- AlAs (space group F-43m), C on As's site at the Al core of the 30° Shockley partial, Burgers vector 1/6⟨112⟩, line along ⟨110⟩, glide plane (111), core structure: glide set, with its core atoms paired along the line, one defect per 16.1 Å of line: DFT (r2SCAN) dNN(C) at the dislocation core, q = +1 1.93 Å, q_Löwdin(C) at the dislocation core, defect charge q = +1 -1.07 e, separation between the most favourable binding site and the centre of the dislocation core in charge state +1 3.0 Å, Voronoi excess volume, before segregation, of its most favourable core site at charge +1 -0.2 %
- AlN (space group P63mc, No. 186), C substituting for N at a c-type threading screw dislocation (TSD), b = [0001], u = [0001], lowest-energy core of those found, linear defect density 1/(10.0 Å): DFT (r2SCAN) dNN(C) at the dislocation core, q = -1 2.11 Å, q_Löwdin(C) at the dislocation core, defect charge q = -1 -0.97 e, separation between the most favourable binding site and the centre of the dislocation core in charge state -1 1.9 Å, Voronoi excess volume, before segregation, of its most favourable core site at charge -1 24.5 %
- InP (space group F-43m), C on P's site at the P core of the 90° Shockley partial, Burgers vector 1/6⟨112⟩, line along ⟨110⟩, glide plane (111), core structure: glide set, with the double-period reconstruction, one defect per 16.7 Å of line: DFT (r2SCAN) dNN(C) at the dislocation core, q = -1 2.17 Å, q_Löwdin(C) at the dislocation core, defect charge q = -1 -0.86 e, separation between the most favourable binding site and the centre of the dislocation core in charge state -1 4.2 Å, Voronoi excess volume, before segregation, of its most favourable core site at charge -1 -5.9 %